Calculations on the reaction Ni(tmeda)Cl2* + H* → Ni(tmeda)Cl* + HCl* on Ni-terminated δ-Ni2Si(100) (axes b < a < c) (tmeda: tetramethylethylenediamine) with RPBE//rev-vdW-DF2 (remark: this method puts whole depositions too far uphill) yield a reaction energy (each species adsorbed separately) of 0.01 eV.
With r2SCAN+rVV10//rev-vdW-DF2, we obtain for the reaction MoO2Cl2* + Si* → MoO2Cl* + SiCl* on Mo(110) (remark: this method puts whole depositions too far uphill) a reaction energy (each species adsorbed separately) of 0.49 eV.
Calculations on the reaction Zn(C2H5)(acac)* → Zn(acac)* + C2H5* on Rh(111) (acac: acetylacetonate) with rev-vdW-DF2 (remark: this method puts whole depositions too far uphill) yield a reaction energy (each species adsorbed separately) of -0.16 eV.
With r2SCAN+rVV10, we obtain for the reaction [CHO2]* + Hf(NMe2)4 → NMe2* + [CHO2]Hf(NMe2)3 (Hf(NMe2)4 = tetrakis(dimethylamido)hafnium) at a full inhibitor layer of HCOOH (bound by HCOOH + OH* → CHO2* + H2O; 4.1 per nm²) on amorphous SiO2 with 4.1×10¹⁴ OH/cm² (surface cell area 1.45 nm²) (remark: not checked against measurements; one patch of a glass that a learned potential made; the slab has a lower form) a reaction energy (from the separated reactants to the adsorbed products) of -1.90 eV and a reaction energy (from the separated reactants to the separated products) of -1.14 eV.
With rev-vdW-DF2, we obtain for the reaction Rh(acac)* → Rh(CH3C(O)CC(CH3)O)* + H* on Al/Rh-terminated RhAl(110) (acac: acetylacetonate) (remark: this method puts whole depositions too far uphill) a reaction energy (each species adsorbed separately) of 0.01 eV.
Calculations on the reaction cyclo[C(CHCH3)CHCHCHCH]* + O* → cyclo[C(CHCH2)CHCHCHCH]* + OH* on Ni(111) with r2SCAN+rVV10//rev-vdW-DF2 (remark: not checked against measurements) yield a reaction energy (each species adsorbed separately) of -0.34 eV.
Calculations on the reaction HCl* → Cl* + H* on Si-terminated CoSi2(111) precovered with 8.1 Cl per nm² (1.12 nm² cell) with optB88-vdW//rev-vdW-DF2 (remark: not checked against measurements; the surface itself rearranges) yield a reaction energy (each species adsorbed separately) of 0.60 eV.
Calculations on the dissociation of PF3* into PF2* and F* on Si-terminated hexagonal MoSi2(10-11) with rev-vdW-DF2 (remark: not checked against measurements; the surface itself rearranges) yield a reaction energy (each species adsorbed separately) of -0.81 eV.
With r2SCAN+rVV10//rev-vdW-DF2, we obtain for the reaction Ti(N(CH3)2)2* + H* → Ti(N(CH3)2)* + HN(CH3)2* on Si-terminated C54-TiSi2(111) (remark: this method puts whole depositions too far uphill) a reaction energy (each species adsorbed separately) of 0.14 eV.
Calculations on surface decomposition of SiBr2Cl2* to SiBr2Cl* + Cl* on the Si termination of NbSi2(10-12) with RPBE//rev-vdW-DF2 (remark: not checked against measurements) yield a reaction energy (each species adsorbed separately) of -0.78 eV.
Calculations on the reaction cyclo[C(C)CCHC(CC)CHCH]* → CCHC(CC)CHCHCC* on Ru(0001) precovered with 9.8 O per nm² (supercell area of 1.02 nm²) with rev-vdW-DF2 (remark: not checked against measurements; the layer rearranges into a higher form than its reference, and a lower one may exist; an adsorbed state may be short-lived) yield a reaction energy (each species adsorbed separately) of 0.41 eV.
With r2SCAN+rVV10, we obtain for the reaction OH* + tBuCOOH → O2CtBu* + H2O (tBuCOOH = pivalic acid) on amorphous Al2O3 with 7.2×10¹⁴ OH/cm² (surface cell area 1.11 nm²) (remark: not checked against measurements; one patch of a glass that a learned potential made; other bonds change too; the slab has a lower form) a reaction energy (from the separated reactants to the separated products) of -0.27 eV and a desorption energy of the gaseous product of 1.13 eV.